Computed values

With r²SCAN shifted to the HSE06 gap, we obtain for calcium cyanamide (space group R-3m) a long-wavelength refractive index of 1.83, a clamped-ion dielectric permittivity ε(∞) of 3.36, a refractive index at 589 nm of 1.87, a long-wavelength refractive-index anisotropy of 0.562, an optical birefringence at 589 nm of 0.610 and a ν_d of 32. With DFT-r2SCAN, we obtain for Cu3Pd3Zn2 (space group Pmmm) an unscreened intraband plasma energy of 6.30 eV, a minimum unscreened plasma energy over polarizations of 5.41 eV, a −ε′/ε″ (633 nm) of 0.51, a solar-weighted absorptance of an optically thick sample of 32 %, a visible transmittance T_vis at a film thickness of 10 nm of 26 % and a hyperbolic window width of 0.00 eV. With DFT-r2SCAN, we obtain for CaZnSiO4·H2O (space group Cc) a per-atom electron population of the occupied O(2p) states of 5.2 and a centroid of the occupied O 2p PDOS (E_VBM = 0) of -2.52 eV. With DFT-r2SCAN, we obtain for CaLaPt2Zn2 (space group P-3m1) a Ca 3d partial density of states at the Fermi level per eV per Ca atom of 0.48, a La 5d partial density of states at the Fermi level per eV per La atom of 1.10, a La 4f partial density of states at the Fermi level per eV per La atom of 0.086, a Pt 5d partial density of states at the Fermi level per eV per Pt atom of 0.19 and a Zn 3d partial density of states at the Fermi level per eV per Zn atom of 0.009. With r²SCAN+U shifted to the HSE06 gap, we obtain for CoGdNaO6W (space group P2_1) a refractive index (589 nm, nearly ⊥ ab plane) of 2.17, a refractive index at 589 nm for light polarized at 9° to a of 2.22 and a refractive index along the b axis at 589 nm of 2.24. With DFT-r2SCAN, we obtain for CTa3 (space group Pmmn) a per-atom electron population of the occupied Ta(5d) states of 3.9, a centre of gravity of the occupied Ta 5d states with respect to the Fermi energy of -2.55 eV, a per-atom electron population of the occupied C(2p) states of 3.3 and a centre of gravity of the occupied C 2p states with respect to the Fermi energy of -4.64 eV. With DFT-r2SCAN, we obtain for Mo3NbVW (space group P2_1/m) an enthalpy of formation of -0.07 eV atom⁻¹. Calculations on SrTaRuAs2 (space group I-4m2) with DFT-r2SCAN yield a density of states at the Fermi energy of 0.52 per eV per atom. Calculations on F7SbZn (space group Imma) with DFT-r2SCAN yield an elastic constant C11 of 81.8 GPa, an elastic constant C12 of 24.9 GPa, an elastic constant C13 of 10.0 GPa, an elastic constant C22 of 58.9 GPa, an elastic constant C23 of 13.5 GPa and an elastic constant C33 of 8.4 GPa. Calculations on AsBa2MgP (space group Cmc2_1) with r²SCAN + spin-orbit coupling yield a spin splitting ΔE_VB of 0.00 meV, a valence-band linear Rashba/Dresselhaus spin-splitting coefficient of 0.24 eV Å and a spin-orbit-induced spin splitting in the conduction band of 0.00 meV. With DFT-r2SCAN, we obtain for FePZr2 (space group Amm2) a magnetic moment per atom of 0.00 μB/atom. Calculations on Cl8CsYZn2 (space group R-3) with r²SCAN+rVV10 yield a hole eff. mass (ab plane) of 5.8 m₀. Calculations on ScSn2Y2 (space group P4/mbm) with DFT-r2SCAN yield a plasma frequency of 2.62 eV, a v_F,rms of 3.05 ×10⁵ m/s, a product of electrical resistivity ρ and carrier mean free path λ of 23.9 ×10⁻¹⁶ Ω m², a smallest principal plasma frequency of 1.69 eV, a largest principal plasma frequency of 2.98 eV and a ρλ along the most favorable axis of 18.8 ×10⁻¹⁶ Ω m². Calculations on C12H10Br2Se2 (space group P2_1) with r²SCAN + spin-orbit coupling yield a spin splitting ΔE_VB of 25 meV and a spin-orbit-induced spin splitting in the conduction band of 1 meV. With DFT-r2SCAN, we obtain for rubidium ozonide (space group P2_1) a B/G ratio of 2.13, a longitudinal wave velocity of 3.13 km s⁻¹, a transverse elastic wave velocity v_t of 1.68 km s⁻¹, an average speed of sound of 1.88 km s⁻¹, a Debye temperature (Θ_D) of 215 K and an amorphous limit of the lattice thermal conductivity of 0.53 W m-1 K-1. Calculations on Ac2MgO6Pb (space group P2_1/c) with DFT-r2SCAN yield an enthalpy of formation of -2.77 eV atom⁻¹.